Computed values

compound; symmetry; case; method; result
InAl2GaAs2Sb2; Pm; -; mBJ; effective mass of electrons 0.13 m_e
GeSiO4; P21212; neutral germanium vacancy, 24-atom cell, from the pure elements; GGA-PBE; defect formation enthalpy ΔHf 9.74 eV
Ti2NbN3 (001); I4/mmm; 12.9 Å film; PET-OMAD-S (machine-learned potential); surface energy γ 1.32 J m-2
TaSi2 (tantalum disilicide); -; thin (001)-oriented layer, about 8 Å thick; GGA-PBEsol; theoretical band gap 0.00 eV